DFT results

1. lead tin titanium oxide (Pb2SnTiO6) (Pm): MACE-MPA-0 (machine-learned potential) ΔE relative to Pmm2 3.24 meV/atom
2. ordered PbS0.25Se0.75 (Pmm2), starting from the Pm structure: rev-vdW-DF2 ΔE relative to Pmm2 0.00 meV/atom